Calculated properties

RPBE gives L1₂ Al3Sc Σ3 (112)[1-10] symmetric tilt grain boundary with Ta replacing Sc (areal solute density 0.61 atoms/nm²) (remark: not checked against measurements) an energy of segregation from the same kind of site in bulk Al3Sc to the most stable site (negative if bound) of -0.65 eV.